DFT results

ZrAu6In [Pmm2] | r2SCAN | unscreened plasma energy of free electrons: 4.20 eV | least unscreened plasma energy over polarisations: 3.74 eV | lowest plasmon: 11.42 eV | plasmonic quality −ε1/ε2 at 633 nm: 0.06 | sunlight absorbed by an opaque piece: 38 % | daylight through a 10 nm film: 23 %
Ru$_3$PtGa$_4$ [Pmmm, orthorhombic] | r2SCAN | states at the Fermi level per eV per atom of its element (Ru 4d): 0.59 | states at the Fermi level per eV per atom of its element (Pt 5d): 0.16 | states at the Fermi level per eV per atom of its element (Ga 4s): 0.024 | states at the Fermi level per eV per atom of its element (Ga 4p): 0.11